{"formula": "rutile SnO2", "case": "Zn on the Sn site, charge +2, spin 2, about C2v symmetry, nucleus: Sn with 6 O at 2.00 to 2.16 Å, 2.16 Å from the atom with the most spin, mean of 2 alike", "xc": "r2SCAN on HSE06 geometries", "remark": "a lower, rearranged state exists; the isotropic part lacks core polarization", "a_iso(¹¹⁹Sn) [MHz]": 48.6, "anisotropic ¹¹⁹Sn hyperfine coupling constant b (A∥ = a + 2b) [MHz]": 1.54}
{"formula": "Zn in place of one Si atom in the top plane of the Si-terminated ZrSi2(021) surface", "case": "axes c < a < b", "xc": "rev-vdW-DF2", "remark": "this method missed its lab check on pure metals; metastable, as the impurity lies lower away from the site", "E_sub (Zn replacing Si, solid Zn and Si as references) [eV]": 0.53, "segregation energy E_seg with respect to the same type of site at a depth of 5.6 Å (negative if this site is favoured) [eV]": -0.19}
{"formula": "missing O atom with S added, near the boundary of amorphous HfO2 on amorphous InGaZnO4", "case": "5.7 Å deep in a-HfO2, measured from interface 1", "xc": "DFT-r2SCAN", "remark": "one site in one model; one charge is only metastable; the passivant doesn't stay bonded at the defect; includes a wider rearrangement of the stack; an unsure charge correction; the same calculation in HSE06 missed its lab check", "Fermi level above the amorphous InGaZnO4 VBM at which charge states +6 and 0 have equal formation energy [eV]": 2.06}
{"formula": "amorphous InGaZnO4 of low density (4.75 g/cm³)", "case": "O atom (neighbours Ga at 1.84 Å (which has 4 O), In at 2.12 Å (5 O), In at 2.12 Å (5 O)), defect-free, quenched sample 5, 1 eV broadening, energy scale calibrated to ZnO's measured peak", "xc": "r2SCAN with a full core hole", "remark": "not checked against measurements; a learned potential made the glass", "σ_peak (O K-edge absorption, 1st of 2 peaks) [Mb]": 0.68, "oxygen K-edge photoabsorption cross section at peak 2 of 2 [Mb]": 1.80}
{"formula": "oxygen interstitial defect in a-Ga-Zn-O, Ga/Zn = 1/1", "case": "site whose relaxed q = 0 state is a peroxy group, bonds in Å: first O to Ga 1.93 and Zn 2.02, second O to Zn 1.96 and 1.96", "xc": "HISS", "remark": "a learned potential made the glass; not checked against measurements, and a related check on crystals missed; one site in one model; may include the glass's own relaxation", "(0/2-) thermodynamic transition level below the conduction band edge [eV]": 1.80, "(0/2-) thermodynamic transition level above the valence band edge [eV]": 2.27}
{"formula": "V_Ga near the interface of pseudomorphic Al0.25Ga0.75N on GaN(0001)", "case": "4.2 Å into Al0.25Ga0.75N from interface 1, Ga-face (0001) GaN against Al0.25Ga0.75N, site bonded to 4 N", "xc": "DFT-HSE06", "remark": "one site in one model; the defect moves or rebonds away from this site; this method missed its lab check", "14N isotropic hyperfine interaction at the main spin-bearing atom, charge state +2 [MHz]": 54.2}
{"formula": "Ir(Me-amd)(CO)2(g) + OH(g) → Ir(CH3NC(CH2)NCH3)(CO)2(g) + H2O(g)", "case": "Me-amd: N,N'-dimethylacetamidinate", "xc": "PBE0-D3(BJ)//ωB97X-D3(BJ)", "remark": "the same calculation in ωB97M-V missed its lab check on activation energies", "298 K activation enthalpy for the doublet channel measured from the separated-reactant asymptote [kJ/mol]": -25.8}
{"formula": "indium gallium oxide (amorphous, 2 In per 1 Ga)", "case": "In atom (bonded to 5 O; 2.95 Å from the defect) at interstitial H (charge +1; as a hydroxyl; nearest metals Ga at 2.2 Å, Ga at 2.5 Å, In at 2.7 Å, In at 2.8 Å and Ga at 2.8 Å)", "xc": "LAK on r2SCAN geometries", "remark": "such values missed their lab check, which had only other elements; a learned potential made the glass", "¹¹⁵In NMR quadrupolar coupling parameter C_Q [MHz]": -130}